{"formula": "isolated slab with 8 metal-atom layers built from bulk P21/c Hf0.5Zr0.5O2 in the (-111) orientation", "case": "4 H2O adsorbed on each side of the slab per 44 Å² cell, alternating Hf and Zr cation planes", "xc": "one-shot HSE06 on r2SCAN+rVV10 orbitals and geometries", "remark": "the same calculation in r2SCAN+rVV10 missed its lab check", "specific surface energy (mean of both faces, relative to the crystal and free H2O at 0 K) [J m-2]": -0.30, "E_ads per H2O on the clean slab (negative if exothermic) [eV]": -0.949}